DFT results

## tetragonal FePt6Zn (P4/mmm, #123)
GGA-PBEsol results
density of states within about 0.2 eV of the Fermi energy: 0.814 states/eV per atom
spin polarisation of the electronic states near the Fermi level: 2.33 %
maximum local spin moment: 3.160 μ_B
orbital moment of the most magnetic element: 0.033 μ_B

## tetragonal MoFeGa (I4mm, #107)
HSEsol results
remark: doubtful
density of states within about 0.2 eV of the Fermi energy: 0.483 states/eV per atom
average electron speed at the Fermi level: 4.488 10⁵ m/s
shear modulus (VRH average): 119.7 GPa
VRH-averaged elastic modulus E: 309.5 GPa
elastic stiffness coefficient c11: 396.3 GPa
elastic stiffness coefficient c12: 161.2 GPa